Calculations on O substituting for N (site 1 of 3) in VW5N6 (P-6m2) (1 in 24) with rMS-RPBEl yield an electronic density of states near the Fermi level (within about 0.4 eV) of 0.460 states/eV per atom.
Calculations on Au1 Ba1 Cu2 Pt2 (Cccm) with DFT (PBEsol) yield an electronic density of states near the Fermi level (within about 0.4 eV) of 0.422 states/eV per atom, a polycrystalline shear modulus in the Voigt-Reuss-Hill approximation of 43.93 GPa, a Hill Young's modulus EH of 117.6 GPa, a maximum zone-centre phonon frequency ω_max of the modelled cell of 222.1 1/cm, an energy relative to the composition-weighted average of BaPt2Au3 and BaPt2Cu3 in their P6/mmm forms of -9.837 meV atom⁻¹ and a Poisson's ratio (Voigt–Reuss–Hill average) of 0.339.
Calculations on Hf2 Pt1 Si2 (P4/mbm) with DFT (r2SCAN) yield an electronic density of states near the Fermi level (within about 0.4 eV) of 0.345 states/eV per atom.
Calculations on Sc_Ti in Fe4 In1 Ti1 (F-43m) (1 in every 4 substituted) with BEEF-vdW (remark: doubtful) yield an electronic density of states near the Fermi level (within about 0.4 eV) of 0.844 states/eV per atom, a spin polarisation in the vicinity of the Fermi level of -18.81 %, a cell spin magnetic moment of 26.97 Bohr magnetons and a maximum spin magnetic moment on a single atom of 2.013 Bohr magnetons.
Calculations on Si_Sb in Sb2 Ti1 V5 (P-4m2) (1 in every 8 substituted) with hybrid DFT (HSE06) yield an electronic density of states near the Fermi level (within about 0.4 eV) of 0.685 states/eV per atom.
With DFT (r2SCAN), we obtain for Zn substituting for Co in Sc2Co3Pt (R-3m) (16.7% Zn) an electronic density of states near the Fermi level (within about 0.4 eV) of 0.659 states/eV per atom, a spin polarisation in the vicinity of the Fermi level of -27.82 %, a cell spin magnetic moment of 5.048 Bohr magnetons and a maximum spin magnetic moment on a single atom of 1.532 Bohr magnetons.
With DFT (r2SCAN), we obtain for La2 O2 Sn3 Y4 (I4/mmm) an electronic density of states near the Fermi level (within about 0.4 eV) of 0.523 states/eV per atom.
Calculations on Pb_Sn in C1 Sn3 Zr5 (P63/mcm) (1 in every 12 substituted) with DFT (PBEsol) yield an electronic density of states near the Fermi level (within about 0.4 eV) of 0.552 states/eV per atom.
Calculations on Se5 Y6 Zn1 (C2/m) with DFT (r2SCAN) yield an electronic density of states near the Fermi level (within about 0.4 eV) of 0.345 states/eV per atom.
With vdW-DF-C09, we obtain for Ag3 Mg1 (C2/m) an electronic density of states near the Fermi level (within about 0.4 eV) of 0.259 states/eV per atom.
With DFT (r2SCAN), we obtain for neutral v_Au in Au1 Co2 V2 (P4/mbm) (periodic cell with 30 atoms) an electronic density of states near the Fermi level (within about 0.4 eV) of 0.925 states/eV per atom.
Calculations on Ge4 Mo2 Si2 W1 (Fmm2) with DFT (PBEsol) yield an electronic density of states near the Fermi level (within about 0.4 eV) of 0.210 states/eV per atom.
With MS-PBEl, we obtain for Ru1 Sn2 (I4/mcm) an electronic density of states near the Fermi level (within about 0.4 eV) of 0.656 states/eV per atom.
With AM05, we obtain for Pt_Ru (next to 5 Ni, 3 Ru and 6 Si) in Ni1 Ru1 Si1 (P3m1) (8.33% Pt substitution) an electronic density of states near the Fermi level (within about 0.4 eV) of 0.607 states/eV per atom.
With DFT (PBEsol), we obtain for a neutral Rh-on-Mg antisite in MgRh4Zn3 (R-3m) (32-atom cell) an electronic density of states near the Fermi level (within about 0.4 eV) of 0.847 states/eV per atom.
Calculations on Hf3 Ir1 (Pm-3n) with vdW-DF-cx yield an electronic density of states near the Fermi level (within about 0.4 eV) of 1.115 states/eV per atom.
Calculations on Mg substituting for Zn (site 1 of 2) in Au8AgZn5 (I-4) (1 in 10) with hybrid DFT (HSE06) yield an electronic density of states near the Fermi level (within about 0.4 eV) of 0.239 states/eV per atom.
Calculations on N_O in Ca1 Cr1 La2 O6 (R-3) (1 in every 18 substituted) with DFT (r2SCAN) (remark: doubtful: the cells may differ in a second way, such as a distortion that only some of them made, so their differences needn't come from the stated change) yield an electronic density of states near the Fermi level (within about 0.4 eV) of 0.101 states/eV per atom.
With DFT-LDA, we obtain for Hf1 N6 Nb1 Ti4 (P3m1) an electronic density of states near the Fermi level (within about 0.4 eV) of 0.414 states/eV per atom.
Calculations on a neutral Sb vacancy in a sheet of MnSbTe (36-atom cell) with DFT (PBEsol) yield an electronic density of states near the Fermi level (within about 0.4 eV) of 0.604 states/eV per atom, a spin polarisation in the vicinity of the Fermi level of -19.37 %, a cell spin magnetic moment of 31.03 Bohr magnetons and a maximum spin magnetic moment on a single atom of 2.969 Bohr magnetons.
Calculations on ScNi6P4 (P-6m2) with HISS yield an electronic density of states near the Fermi level (within about 0.4 eV) of 0.275 states/eV per atom.
With DFT (PBEsol), we obtain for neutral B_i in As3 Ga1 La2 Pd4 (P-4m2) (periodic cell with 30 atoms) an electronic density of states near the Fermi level (within about 0.4 eV) of 0.424 states/eV per atom.
With DFT (r2SCAN), we obtain for Mg6Si3Ge (Amm2) an electronic density of states near the Fermi level (within about 0.4 eV) of 0.262 states/eV per atom and an energy relative to the composition-weighted average of Mg3Si2 and Mg3Ge2 in their P4/mbm forms of 1.673 meV atom⁻¹.
Calculations on a neutral Pt-on-Fe antisite (site 2 of 3) in Fe5Pt4Pd (C2/m) (30-atom cell) with DFT (PBEsol) yield an electronic density of states near the Fermi level (within about 0.4 eV) of 0.795 states/eV per atom, a spin polarisation in the vicinity of the Fermi level of -33.32 %, a cell spin magnetic moment of 46.04 Bohr magnetons and a maximum spin magnetic moment on a single atom of 2.972 Bohr magnetons.